First-principles data

[PET-OMat-S (machine-learned potential)] CuHg2BS4 [I-4]: V/N = 20 Å³/atom
[mBEEF] Ru3Mo3Al2 [R32]: formation energy per atom = -0.2 eV/atom
[HISS] Fe2PtPd [P4/mmm], (001) plane strained biaxially by +1.6% (remark: doubtful: it relaxed to a cell whose proportions differ from the given one's by over 8%): V/N = 15 Å³/atom
[GGA-PBEsol] Ge3S2Se [P4/mmm]: lowest zone-center optical phonon frequency (negative if imaginary) = -102.8 1/cm
[PBEsol on HSE06 bands+SOC] KInO2 [P-3m1]: isotropic average of the electron mobility at T = 300 K = 133.0 cm² V⁻¹ s⁻¹, 300 K electron mobility parallel to the basal plane = 144.4 cm² V⁻¹ s⁻¹, electron mobility along the c axis at 300 K = 110.2 cm² V⁻¹ s⁻¹
[r²SCAN] GeSi5C5Sn [P3m1], pressurized to 20 GPa: unit-cell edge length a = 3.126 Å, c = 16.20 Å, theoretical density = 4.746 g/cm^3, ⟨dNN⟩ = 1.889 Å, shortest C–neighbor distance in the first coordination shell = 1.785 Å, maximum first-shell bond length around carbon = 2.125 Å
[GGA-PBEsol] Ga2BiSbS4 [P2]: V/N = 22 Å³/atom
[r²SCAN] HfO2 [Pa-3]: formation energy per atom = -3.7 eV/atom [expt.: HfO2 (phase not stated): formation enthalpy -1136 kJ/mol]
[SCAN+rVV10] LuAl [Pm-3m], -0.8% uniaxial strain along [001]: DOS within ~0.2 eV of EF = 0.356 states/eV per atom, mean carrier speed at the Fermi energy = 6.750 10⁵ m/s, total energy per atom referenced to zero strain = 0.475 meV atom⁻¹, σ (uniaxial, tension positive) = -0.668 GPa
[r²SCAN] Li4AgCl5 [R3m]: unit-cell edge length a = 3.902 Å, c = 49.06 Å, theoretical density = 2.409 g/cm^3, ⟨dNN⟩ = 2.375 Å, shortest Cl–neighbor distance in the first coordination shell = 2.354 Å, maximum first-shell bond length around chlorine = 2.592 Å
[r²SCAN] SrHfO3 [Cmcm], +1.5% biaxial strain in the (010) plane: V/N = 14 Å³/atom
[vdW-DF-cx] ordered CdSe0.2Te0.8 [Imm2]: formation energy per atom = -0.4 eV/atom